Computed values

BiClTe on TeO2
functional: r²SCAN+rVV10
interlayer binding energy: 12.7 meV/Å^2
van der Waals gap: 3.26 Å

MgI2 on WSi2N4
functional: r²SCAN+rVV10
interlayer binding energy: 13.4 meV/Å^2
van der Waals gap: 3.58 Å
dipole-induced potential step at the interface: 0.0389 eV

bilayer with MoTe2 on top of In2Se3-up
functional: r²SCAN+rVV10
remark: unreliable, as it has next to no gap
interlayer binding energy: 15.7 meV/Å^2
van der Waals gap: 3.66 Å
dipole-induced potential step at the interface: -0.559 eV

bilayer with BiOCl on top of MoTe2
functional: r²SCAN+rVV10
interlayer binding energy: 14.0 meV/Å^2
van der Waals gap: 3.59 Å
dipole-induced potential step at the interface: -0.0170 eV

bilayer with HfS2 on top of SbI3
functional: r²SCAN+rVV10
interlayer binding energy: 11.2 meV/Å^2
van der Waals gap: 3.54 Å
dipole-induced potential step at the interface: 0.0794 eV

In2Se3-tet on Mo0.5W0.5Te2
functional: r²SCAN+rVV10
interlayer binding energy: 14.5 meV/Å^2
van der Waals gap: 3.67 Å
dipole-induced potential step at the interface: 0.0357 eV

bilayer with ZrSe3 on top of GaSe
functional: r²SCAN+rVV10
interlayer binding energy: 14.2 meV/Å^2
van der Waals gap: 3.54 Å
dipole-induced potential step at the interface: 0.0145 eV

Mo0.5W0.5S2 on SnSb2Te4
functional: r²SCAN+rVV10
interlayer binding energy: 16.0 meV/Å^2
van der Waals gap: 3.50 Å
dipole-induced potential step at the interface: 0.0917 eV